Computed values

[r2SCAN with spin-orbit coupling, by independent particles and with the shift to HSE06's gap, at 589 nm] Sr2AuO3 (space group C2/m), gap: HSE06, wavelength: 589, thickness: 500: refractive index at 589 nm including spin-orbit coupling (for photon energies below the direct gap) = 3.06, Δn at 589 nm (with SOC, for hν < direct E_g) = 1.898